Simulation summary

| compound | case | theory | remark | total IR intensity of their stretching modes after the reaction step (electric field normal to the surface) [km/mol] |
|---|---|---|---|---|
| otherwise hydrogen-terminated Si(110) surface | those unreacted Si-H bonds that were held in place (9 per cell) around the step Si2H6(g) → Si2H5* + H* (at two bonded surface atoms (bare Si and bare Ge)), cell area 1.3 nm² | finite-field PBEsol | not checked against measurements; the product may have lower forms; each bond is taken as a local mode | 53 |
| low-cristobalite SiO2(101) (single-silanol coverage: 4.9 nm⁻²) | those unreacted O-H bonds that were held in place (3 per cell) around the step O-H* + Si(nPr)(OMe)3 → O-Si(OMe)3* + C3H8, cell area 1.6 nm² | finite-field PBEsol | not checked against measurements; the product may have lower forms; each bond is taken as a local mode | 12 |